Simulation summary

tetragonal Ba2SrCaCd (P4/mmm); optB86b-vdW (remark: doubtful: it includes the strain energy of another functional's geometry); formation energy from the elements: 0.02 eV/atom
monoclinic ordered Cs0.25Na0.25K0.5I (P2/m); LDA; formation energy from the elements: -1.69 eV/atom
trigonal LuZrPd2Sb2 (P-3m1); PBEsol; formation energy from the elements: -0.82 eV/atom
tetragonal MgAg2SiTe4 (I-4); LDA; formation energy from the elements: -0.22 eV/atom
triclinic ordered BaTe0.5SeS0.5 (P1); mBEEF; formation energy from the elements: -1.56 eV/atom
tetragonal Ca4ScGa5O13 (I-4); PBEsol; formation energy from the elements: -2.47 eV/atom
Sr2IrRuFe2Si4 (C222); LDA (remark: doubtful: it includes the strain energy of another functional's geometry); formation energy from the elements: -0.64 eV/atom
cubic ZrNi4In (F-43m); PBEsol; formation energy from the elements: -0.42 eV/atom